Computed values

Within DFT (r2SCAN), hexagonal Sc2N (P6_3mc) (biaxially strained by +2.4% in the (11-20) plane) is found to have an out-of-plane strain ε⊥ for the (11-20) orientation of -0.977 %.
tetragonal Y3Co2Ga (P4/mmm) (biaxially strained by -2.25% in the (001) plane) was studied in hybrid DFT (HSE06), where its lowest optical phonon frequency at Γ (imaginary shown as negative) equals 88.57 1/cm.